DFT results

Crystal & Space group & Theory & Energetic preference for ferromagnetism over the lowest-lying alternative ordering [meV per magnetic atom] \\
\hline
tetragonal Ir2Mn5PtTe2 & P4/nmm, tetragonal & r²SCAN & -235 \\
Mn2AsP & Pmma & r²SCAN & 14 \\